Simulation summary

rev-vdW-DF2 run on RuF₅* + Zn* → RuF₄* + ZnF* on Ru(0001) (15.7 Zn/nm² precoverage), supercell area of 1.02 nm² (remark: this method missed its lab check on clean surfaces' barriers; an adsorbed state may be short-lived; it may split as it lands; the barrier may be too low, as DFT didn't follow the whole path; no saddle, as the path falls straight to the products) finished: energy of the highest point on the proposed path relative to the reactants adsorbed separately = 0.08 eV
rev-vdW-DF2 run on conversion of N₂H₄* and Br* to NH₂NH* and HBr* on the mixed Mo–N termination of β-Mo₂N(001) (remark: this method missed its lab check; a lower minimum lies just before the saddle; no saddle, and the path may rise further) finished: energy of the highest point on the proposed path relative to the reactants adsorbed separately = 1.82 eV
optB88-vdW//rev-vdW-DF2 run on conversion of adsorbed MoO₂Br₂ and adsorbed SiI₃ into adsorbed MoO₂Br and adsorbed SiBrI₃ on Si-terminated Mo₅Si₃(110) (remark: the same calculation in rev-vdW-DF2 missed its lab check; close to its periodic image, so may depend on the cell's size; the barrier may be far too high, as the top wasn't joined to the reactant; no saddle, as the path falls straight to the products) finished: energy of the highest point on the proposed path relative to the reactants adsorbed separately = 0.41 eV
r2SCAN+rVV10//rev-vdW-DF2 run on reaction HfCpCl3* + Si* → HfCpCl2* + SiCl* on Si-terminated HfSi(210) (axes b < c < a) (remark: the same calculation in rev-vdW-DF2 missed its lab check; no saddle, and the path may rise further) finished: energy of the highest point on the proposed path relative to the reactants adsorbed separately = 0.96 eV